{"compound": "dissociation of adsorbed PF2 into PF* and F* on Al-terminated RuAl(100)", "method": "rev-vdW-DF2", "remark": "not checked against measurements", "reaction energy (each species adsorbed separately) [eV]": -1.56}
{"compound": "amorphous oxide of In and Zn in the atomic ratio 1:3", "system": "Zn atom (bonded to 4 O; 2.47 Å from the defect) at interstitial H (charge -1; as H on metal; nearest metals Zn at 1.7 Å, Zn at 1.7 Å, Zn at 2.5 Å, Zn at 2.7 Å and Zn at 2.8 Å)", "method": "HSE06 on r2SCAN geometries", "remark": "such values missed their lab check; a learned potential made the glass; usually not the lowest form at this charge", "quadrupole coupling C_Q of ⁶⁷Zn [MHz]": -27.0}
{"compound": "dissociative electron capture by gaseous WOCl2 to give WOCl⁻ and atomic chlorine", "method": "CCSD(T)//ωB97X-D3(BJ)", "remark": "not checked against measurements; some of this molecule's thresholds have a large triples correction; a ground state's spin is unsure", "thermochemical threshold energy at 0 K [eV]": 2.68}
{"compound": "diamond cubic Si", "space_group": "Fd-3m", "system": "In on Si's site, charge 0, spin 1/2, about Cs symmetry, nucleus: Si with 3 Si at 2.33 Å and 1 In at 2.60 Å, with the most spin", "method": "PBEsol on HSE06 geometries", "remark": "the cell is far too small for this state; the isotropic part lacks core polarization", "isotropic ²⁹Si hyperfine coupling a [MHz]": -15.7, "axial ²⁹Si hyperfine coupling b (A∥ = a + 2b) [MHz]": -11.8}